Calculated properties

formula  space group  system  method  remark  result
amorphous Si3N4, surface groups: 4.3 NH2/nm² + 4.3 NH/nm²  -  reaction C5H7O2* + H2 → Hacac + H* at a full inhibitor layer of acetylacetone (enol) (bound by Hacac + NH2* → C5H7O2* + NH3; 3.4 per nm²), 1.16 nm² surface unit cell, gas-phase pressure of 10 Pa  transition-state theory on ωB97M-V//r2SCAN+rVV10  r2SCAN+rVV10 missed its lab check on layers' densities and losses; a higher saddle may lie on the way; its edge-sharing tetrahedra may be unusually reactive; one patch of a glass that a learned potential made; the loss may only thin the layer; the slab has a lower form  log10(r_net / s⁻¹) per site at 150 °C, competing reactions neglected -24.3; log10(r_net / s⁻¹) per site at 250 °C, competing reactions neglected -19.2; log10(r_net / s⁻¹) per site at 350 °C, competing reactions neglected -15.7; log10(r_net / s⁻¹) per site at 450 °C, competing reactions neglected -13.1
elemental silicon  Fd-3m  ordered substitutional alloy with Se occupying 1/16 of the Si sites, charge-neutral Si15Se cell with F-43m symmetry, sheared on the (111) plane in the [11-2] direction, remaining stresses relaxed to zero  RPBE  -  Cauchy shear stress τ under 42% shear deformation 5.06 GPa
H-loss step CH2C(O)CHCCH* → CH2C(O)CHCC* + H* on the ScSi(010) slab (Sc/Si-terminated, bulk cell edges c < a < b)  -  -  harmonic transition-state theory on r2SCAN+rVV10//rev-vdW-DF2  the same calculation in rev-vdW-DF2 missed its lab check on barriers  log10 k_f(200 °C) in s⁻¹ 3.1; log10 k_f(300 °C) in s⁻¹ 5.0; log10 k_f(400 °C) in s⁻¹ 6.3; log10 of the site-normalized backward rate constant in s⁻¹ at unit coverages, 300 °C 5.3
pair of neutral Sc and La atoms in vacuum  -  lowest-energy state found, with respect to the isolated atoms  scalar-relativistic LDA  not checked against measurements  V(r = 1.3 Å) 45.73 eV; V(r = 1.4 Å) 29.56 eV; V(r = 1.5 Å) 18.75 eV; V(r = 1.6 Å) 11.40 eV; V(r = 1.8 Å) 2.708 eV; V(r = 2 Å) -1.219 eV
m-hafnium(IV) oxide  -  Mg–H defect pair (Mg(Hf)–H(i)), charge 0, spin 1/2, about C1 symmetry, nucleus: O with 2 Hf at 2.06 to 2.10 Å and 1 O at 2.34 Å, with the most spin  r2SCAN on HSE06 geometries  this charge is never the stable one; in a test radical the isotropic part was over 25% off the all-electron value  isotropic part of the ¹⁷O hyperfine tensor -81.4 MHz; ¹⁷O dipolar hyperfine coupling T (A∥ = a_iso + 2T) -99.1 MHz
wet-etch step in which aqueous OH⁻ breaks the Si-O bond of the SiGe oxide model Si(OH)3-OGe(OH)3  -  3 extra explicit H2O, [etchant] = 1 M, associative pathway  ωB97M-V/C-PCM//B3LYP-D4  this method missed its lab check  free energy of activation ΔG_act (25 °C, max. rise from reactants or any prior minimum) 50.8 kJ mol⁻¹; log10(k_Eyring/s⁻¹) per bond at 25 °C with 1 mol/L etchant 3.9
interstitial F at the asymmetric 52.2° grain boundary (3 -4 0)/(2 -11 10) (Σ75) in fcc Cu  -  site ranked 21 of 62 from the most stable by a learned potential, 1.04 solute atoms per nm²  PBEsol  not checked against measurements; the solute changed the boundary's structure; may depend on the cell's size  segregation energy vs. lowest-energy bulk site in Cu (E_seg < 0: bound) -0.68 eV
LaRuGe3  I4mm  DFT-r2SCAN optimised crystal structure  HSE06 + Boltzmann transport with a constant mean free path  not checked against measurements  [ρ(B) − ρ(0)]/ρ(0) (orbital, B ⊥ J, mean of three axes, Bλ = 100 T nm) 0.48 %; [ρ(B) − ρ(0)]/ρ(0) (orbital, B ⊥ J, mean of three axes, Bλ = 1000 T nm) 24 %; orbital Δρ/ρ (B ∥ I, three-axis average, Bℓ = 100 T nm) 0.16 %; orbital Δρ/ρ (B ∥ I, three-axis average, Bℓ = 1000 T nm) 6.9 %
diffusion of the Si self-interstitial along the coincidence interface of tetragonal MoSi2(110) with Si-terminated 3C-SiC(111)  -  commensurate 4:9 interface supercell, rotated 0.1°, SiC strained -2%/-2.3%  RPBE  the same calculation in r2SCAN missed its lab check; an idealized interface  defect formation energy at the boundary minus that of the same defect in bulk MoSi2 -3.02 eV
surface of dried amorphous SiO2, with exposed Si atoms under strain and 1.4 free OH per square nanometre  -  C atom (bonded to H, 2 C and N; one of 2 alike) of intact adsorbed SiH3(NiPr2), θ = 0.69 nm⁻²  PBEsol ΔSCF on r2SCAN+rVV10 geometries  not checked against measurements; one small patch, and a learned potential made the glass; the surface is metastable, as it has a lower form; at best metastable, as a reacted form is lower  core-level C 1s binding-energy shift (relative to C bonded to H, N and 2 C in gaseous SiH3(NiPr2)) 0.49 eV
gaseous Rh(hfac)(cod)  -  name: (1,5-cyclooctadiene)(hexafluoroacetylacetonato)rhodium  ωB97X-D3(BJ)  -  distance from central Rh to ligand O 2.069 Å; minimum center–ligand bond length r(Rh–C) 2.094 Å; longest centre–ligand distance r_max(Rh–C) 2.110 Å; O-Rh-O bond angle 90 degrees; O-Rh-cod angle 135 degrees
gallium monoarsenide  F-43m  ordered substitutional alloy with Zn occupying 1/8 of the Ga sites, charge-neutral Ga7ZnAs8 cell with F-43m symmetry, sheared on the (111) plane in the [11-2] direction, remaining stresses relaxed to zero  r2SCAN  -  Cauchy shear stress τ under 42% shear deformation 6.09 GPa; Cauchy shear stress τ under 45.5% shear deformation 5.96 GPa
Cu on Ru's site in amorphous Ru50Zr50  -  mean over sites  r2SCAN  not checked against measurements; a learned potential made the glass; sites were chosen for an easy hop of the host's atom  E_bind to an adjacent Ru vacancy (> 0 for attraction) -0.14 eV; activation barrier for a jump into an adjacent vacant Ru site 1.00 eV
w-aluminium nitride  -  vacant N lattice site, charge state +3, free-carrier scattering neglected, defect concentration 1 × 10²⁰ cm⁻³, directionally averaged  HSE06 (partly with r2SCAN force constants) + T-matrix and Boltzmann transport  the same calculation in r2SCAN missed its lab check on dopants that give free carriers; the defect's scattering is probably a little low; a lower structure may have been missed; this charge state may not be the stable one  reduction in lattice thermal conductivity at 300 K 59 %; increase in inverse thermal conductivity at 300 K 4.2 m K/kW
CH3CHC* → CH2CHC* + H* on the Si-terminated NiSi2(111) surface  -  -  RPBE//rev-vdW-DF2  -  E_TS − E_IS, with the adsorbed reactant as initial state 1.06 eV
vacancy-compensated Ga-doped Pca2₁ Hf0.5Zr0.5O2, Ga on 6.25% of cation sites and vacancies on 1.56% of O sites  -  (111) thin film, in-plane biaxial strain 0%, one Hf15Zr15Ga2O63 quasirandom supercell, homogeneous ferroelectric switching along the Pbcm path in which O²⁻ penetrates the cation planes  r2SCAN  the same calculation in r2SCAN+rVV10 missed its lab check; real films switch at far lower fields  intrinsic coercive field for forward switching, from the steepest slope of the energy path 16.9 MV/cm; backward intrinsic coercive field (maximum-slope estimate from the switching path) 16.1 MV/cm
thermal ALD cycle RhCl3 → purge → Al(C2H5)3 → purge for RhAl on the Al/Rh-terminated (110) surface of RhAl  -  doses: 10 Pa for 2 s then 100 Pa for 10 s, with 5 s purges  a mean-field microkinetic model on r2SCAN+rVV10//rev-vdW-DF2 (worse than guessing on published processes)  this model missed its lab check; growth from the precursor alone may be false; saturation is unsure, as dense layers rebuild the surface; unlimited, CVD-like growth from an endless supply of gas, off the film's composition, with solid C favoured; the amount may depend on the film's assumed reach  net growth per cycle of aluminum at a deposition temperature of 300 °C 24 atoms/nm²; net growth per cycle of rhodium at a deposition temperature of 300 °C 15 atoms/nm²
a-InGaZnO4 model prepared by cooling at 270 K/ps  -  O atom (bonded to 3 In and 1 Zn; 3.33 Å from the defect) at an O vacancy holding one H (charge -1; as H on metal; the missing O was bonded to 2 In and 2 Ga; nearest metals Ga at 1.8 Å, Ga at 2.3 Å, In at 2.5 Å, Zn at 3.4 Å and In at 3.5 Å)  HSE06 on r2SCAN geometries  such values missed their lab check; a learned potential made the glass; the structure isn't a minimum in HSE06; it may ionize in a larger cell; metals trap two of the electrons, and in HSE06 such forms are almost never as stable as charge +1; includes a lasting rearrangement of the glass  electric quadrupole coupling constant C_Q of the O-17 nucleus -1.68 MHz
parallel bilayer of boron phosphide on MoS2 in AbA Ca stacking  -  anion positions in capital letters, lowest plane first, strained to remove the lattice mismatch  optB86b-vdW  not checked against measurements  valence band edge referenced to the upper vacuum level -5.272 eV; CBM energy referenced to the top-surface vacuum level -4.334 eV
Br⁻ + CHF2 dissociation channel of the weakly bound gas-phase adduct CHF2Br⁻  -  -  ωB97M-V//ωB97X-D3(BJ)  not checked against measurements  dissociation energy D_0 0.49 eV
an isolated pair of neutral Zn and Sb atoms  -  lowest electronic state found, relative to the separate atoms  scalar-relativistic PBE0  not checked against measurements  V(r = 0.3 Å) 9366.8 eV; V(r = 0.35 Å) 6286.3 eV; V(r = 0.4 Å) 4420.5 eV; V(r = 0.45 Å) 3149.0 eV; V(r = 0.5 Å) 2240.1 eV; V(r = 0.6 Å) 1215.0 eV
an O vacancy with added H near the interface of HfO2 on Si(001)  -  0.3 Å into the amorphous HfO2 from interface 1, the upper (001) face of Si against HfO2  r2SCAN  one site in one model; the defect moves or rebonds away from this site; a nearby site is lower; not checked against measurements  dissociation energy for release of a free H atom, defect charge q = 0 in both initial and final states 1.85 eV
the gas-phase dissociative ionization e⁻ + AlMe3(OH2) → AlMe3⁺ + H2O + 2 e⁻  -  -  r2SCAN-D4//ωB97X-D3(BJ)  not checked against measurements  0 K thermochemical threshold energy 9.35 eV
alpha-aluminum(III) oxide  -  substitutional Fe impurity at the Al site (FeAl), spin-polarized, total moment 3 μB at charge state +2 and 2 μB at charge state +1  HISS  this method missed its lab check  (+/2+) defect level above the top of the valence band 0.62 eV; (+/2+) defect level below the bottom of the conduction band 8.82 eV